DFT results

Crystal & Space group & Case & Theory & Remark & Formation energy [eV per atom] \\
\hline
CsPbI2Br & Pmmm & started as P21/m & PET-OMat-S+D3(BJ) (machine-learned potential) & - & -1.35 \\
ScAl2B5As8 & Cm & - & r2SCAN & - & -0.05 \\
Ag$_{2}$Cu$_{7}$Ni$_{3}$ & P-4m2, tetragonal & - & PBEsol & - & 0.10 \\
ordered In$_{0.5}$Ga$_{0.5}$As & P3m1, trigonal & - & MACE-MPA-0 (machine-learned potential) & - & -0.27 \\
Au2HgSnSe4 & I-42m & - & TPSS & doubtful: it includes the strain energy of another functional's geometry & -0.05 \\
Ge4Si & I-4m2 & - & PBE & - & 0.01 \\
Na3In2CoO6 & C2/m & - & r2SCAN & - & -1.77 \\
BaO$_{6}$PbTi$_{2}$ & I4mm, tetragonal & - & PBEsol & - & -2.84 \\